Simulation summary

Within DFT-PBEsol, Hg2 S1 Se4 Zn3 (space group R3m, No. 160) is found to have a lowest zone-center optical phonon frequency (negative if imaginary) of 18.28 cm⁻¹.

Pb5 S1 Se4 (space group R3m, No. 160) was studied in hybrid DFT (HSE06), where its average volume per atom equals 37.8 A^3/atom.

Within DFT (LDA), intermetallic La2NiCu3 (space group Pmm2, No. 25) is found to have a ΔH_f of -0.19 eV atom⁻¹.

Within hybrid DFT (HSE06), the iridium indium sulfide IrInS (space group Pmn21, No. 31) is found to have a calculated band gap of 1.04 eV.

Within DFT-PBEsol, B4 N3 P1 (space group Cm, No. 8) is found to have a calculated band gap of 0.54 eV.

Pd1 S4 Se2 Ta2 (space group C2/m, No. 12) was studied in HSE06+D3(BJ), where its calculated band gap equals 0.00 eV.

Cd5 Hg2 S6 Se1 (space group Imm2, No. 44) was studied in hybrid DFT (HSE06), where its calculated band gap equals 1.18 eV.

hexagonal delafossite YCuO2 (+0.5% (0001) biaxial strain) was studied in hybrid DFT (HSE06), where its calculated min. direct gap equals 4.042 eV.

Within hybrid DFT (HSE06), the lead magnesium tin sulfide Pb3MgSnS5 (space group R3m, No. 160) (using the Pb3CdSnS5 cell parameters) is found to have a calculated band gap of 0.70 eV.

Within GFN1-xTB (tight binding), elemental silicon (space group Ia-3, No. 206) (-1.5% uniaxial deformation along [001]) is found to have a strain energy E_s of 1.657 meV atom⁻¹ and a uniaxial normal stress (compression negative) of -1.778 GPa.

strontium aluminum tantalate (space group I4/m, No. 87) was studied in DFT-PBEsol (remark: doubtful), where its direction-averaged hole mass m_h (harmonic mean) equals 1.162 m0.

Within PET-MAD-S 1.6 (machine-learned potential), the strontium magnesium selenide Sr2MgSe3 (space group Immm, No. 71) is found to have a ΔH_f of -2.02 eV atom⁻¹.

the hafnium tin sulfide HfSn3S8 (space group R-3m, No. 166) was studied in PET-MAD-S 1.6 (machine-learned potential), where its ΔH_f equals -0.82 eV atom⁻¹.

Within HISS, TiTaZn2 (space group P4/mmm) is found to have a N(E) within ~0.2 eV of E_F of 0.348 states/eV per atom, a spin polarisation in the vicinity of the Fermi level of -0.77 % and a largest local magnetic moment (spin contribution) of 0.992 Bohr magnetons.

Ga2 P1 Sb1 (space group R3m, No. 160) ((0001) plane strained biaxially by +2.4%, remaining dimensions unchanged) was studied in revPBE0+SOC, where its calculated min. direct gap equals 0.517 eV, its strain energy E_s equals 13.44 meV atom⁻¹ and its direction-averaged in-plane stress σ_ip (positive for tension) equals 3.424 GPa.

Within hybrid DFT (HSE06), Cd4 S1 Te4 Zn1 (space group R3m, No. 160) is found to have a calculated min. direct gap of 1.175 eV.

Within PET-OMAD-S (machine-learned potential), Ge1 O4 Si1 (space group Cmmm, No. 65) is found to have a K_0 of 258 GPa.

the manganese zinc selenide MnZn3Se4 (space group P-42m, No. 111) was studied in HISS, where its calculated band gap equals 2.89 eV.

Within DFT-PBEsol, intermetallic VAu4 (space group C2/m, No. 12) is found to have an average volume per atom of 16.4 A^3/atom.

Within r²SCAN+SOC, As2 Bi1 Cd2 Sb1 Sn2 (space group C2, No. 5) is found to have a ΔH_f of -0.08 eV atom⁻¹.

the zinc aluminum tin nitride ZnAl2SnN4 (space group I-42m, No. 121) was studied in DFT-PBEsol, where its lowest zone-center optical phonon frequency (negative if imaginary) equals 166.7 cm⁻¹, its mean clamped-ion dielectric constant equals 5.906, its zero-frequency electronic refractive index (directional average) equals 2.430 and its double refraction (n_e − n_o) equals -0.004.

Within HSE06+D3(BJ), Au2 Br1 I1 (space group P-421m, No. 113) (-1% uniaxial deformation along [110]) is found to have a calculated min. direct gap of 2.656 eV, a strain energy E_s of 0.167 meV atom⁻¹ and a uniaxial normal stress (compression negative) of -0.191 GPa.

intermetallic HfWSn (space group I4/mmm, No. 139) was studied in DFT-PBEsol, where its ΔH_f equals -0.09 eV atom⁻¹.

AgNi2VS4 (space group P-42m) (+2.4% uniaxial strain along [110]) was studied in DFT-PBEsol, where its net magnetic moment μ equals 0.19 μB per atom.

the potassium lithium beryllium phosphide KLiBe2P2 (space group P-3m1, No. 164) was studied in mBEEF, where its ΔH_f equals -0.61 eV atom⁻¹.

intermetallic Ti5Fe (space group P4/mmm, No. 123) was studied in DFT (r2SCAN), where its ΔH_f equals -0.02 eV atom⁻¹.

Within DFT (r2SCAN), Ba2 H2 Se1 (space group I4/mmm, No. 139) (-0.5% (100) biaxial strain) is found to have an average volume per atom of 24.1 A^3/atom.

Bi1 In4 Sb2 Se1 (space group I-42m, No. 121) was studied in r²SCAN+SOC, where its ΔH_f equals -0.22 eV atom⁻¹.

HfTiN2O (space group I4mm) (+0.8% biaxial strain in the (110) plane) was studied in DFT-PBEsol, where its lowest zone-center optical phonon frequency (negative if imaginary) equals 174.9 cm⁻¹.

Within SevenNet-0 (machine-learned potential), ScZrS (space group P4/nmm) is found to have a K_0 of 95 GPa.

As4 Se5 (space group P21/m, No. 11) (pressurized to 1.5 GPa) was studied in HSE06+D3(BJ), where its calculated min. direct gap equals 1.840 eV.

WZ aluminium arsenide was studied in DFT (LDA) (remark: doubtful: it includes the strain energy of another functional's geometry), where its total energy per atom referenced to the zinc-blende (B3) structure equals 5.31 meV atom⁻¹.